First-principles data

compound; system; method; remark; result
CHCCHCHCC/PtSi(011), Si-terminated, axes b < a < c; -; rev-vdW-DF2; -; "net Bader charge on the adsorbate -2.00 e; work function change on adsorption (one adsorbate per 1.58 nm²) -0.48 eV; highest harmonic wavenumber of the adsorbate 3052 cm-1"
B2 on Al-terminated γ-TiAl(110); -; rev-vdW-DF2; -; "net Bader charge on the adsorbate -3.16 e; work function change on adsorption (one adsorbate per 1.37 nm²) 0.07 eV; highest harmonic wavenumber of the adsorbate 767 cm-1"
CH3COOH(ads) on clean Pt(111); undissociated, 0.94 molecules/nm²; r2SCAN+rVV10; -; "net Bader charge on the adsorbate 0.08 e; work function change on adsorption -1.12 eV"
atomic C adsorbed on Si-terminated ZrSi2(021) (axes c < a < b); -; rev-vdW-DF2; -; "net Bader charge on the adsorbate -2.25 e; work function change on adsorption (one adsorbate per 0.92 nm²) -0.11 eV; highest harmonic wavenumber of the adsorbate 848 cm-1"
N* on Rh(211); -; rev-vdW-DF2; -; "net Bader charge on the adsorbate -0.70 e; work function change on adsorption (one adsorbate per 1.07 nm²) 0.11 eV; highest harmonic wavenumber of the adsorbate 511 cm-1"
N₂ on AlN(0001) where each top Al atom carries either NH₂ (three in four) or NH₃ (one in four); undissociated, 1.00 molecules/nm²; r2SCAN+rVV10; the slab has an unscreened polarization field; "net Bader charge on the adsorbate -0.01 e; vacuum level shift on adsorption 0.01 eV"
CH₃C(O)CHCHCHCH* on Ru(0001); -; rev-vdW-DF2; -; "net Bader charge on the adsorbate -0.92 e; work function change on adsorption (one adsorbate per 1.02 nm²) -0.94 eV; highest harmonic wavenumber of the adsorbate 3055 cm-1"
SiHMe3 adsorbed on hydroxylated hexagonal La2O3(0001), with 10.0 OH per nm²; undissociated, 0.83 molecules/nm²; r2SCAN+rVV10; "one of several forms of this termination; the surface is metastable, as it has a lower form"; "net Bader charge on the adsorbate -0.02 e; vacuum level shift on adsorption -0.10 eV"
MoI₂* on Mo(110); -; rev-vdW-DF2; "a bond is so stretched that an adsorbate may be little more than its pieces; some starts fell apart, so it may be short-lived"; "net Bader charge on the adsorbate -0.83 e; work function change on adsorption (one adsorbate per 1.12 nm²) -0.64 eV; highest harmonic wavenumber of the adsorbate 230 cm-1"
CHC(O)O* on Ir(111); -; rev-vdW-DF2; -; "net Bader charge on the adsorbate -0.68 e; work function change on adsorption (one adsorbate per 1.03 nm²) 0.76 eV; highest harmonic wavenumber of the adsorbate 2945 cm-1"
Ni(CH3NC(CH3)NCH2) adsorbed on Ni-terminated δ-Ni2Si(100) (axes b < a < c); -; rev-vdW-DF2; -; "net Bader charge on the adsorbate -0.33 e; work function change on adsorption (one adsorbate per 1.05 nm²) -1.19 eV; highest harmonic wavenumber of the adsorbate 3099 cm-1"
adsorbed CHNH₂ on Si–Ti-terminated C54-TiSi₂(131) (lattice constants ordered a < b < c); -; rev-vdW-DF2; -; "net Bader charge on the adsorbate -1.11 e; work function change on adsorption (one adsorbate per 1.11 nm²) -0.66 eV; highest harmonic wavenumber of the adsorbate 3422 cm-1"